HSEsol+SOC predicts that C4 Ge1 Nb2 Ti1 (P3m1) has a theoretical band gap E<sub>g</sub> of 0.00 eV. WC gives Ge1 Pd3 Si2 Ti3 (Imm2) a theoretical band gap E<sub>g</sub> of 0.72 eV. HSE06 gives Ag1 Se2 Y1 (C2/m) a theoretical band gap E<sub>g</sub> of 2.66 eV. HSE06 predicts that BaNdMn2O6 (P4/mmm) has a theoretical band gap E<sub>g</sub> of 0.00 eV.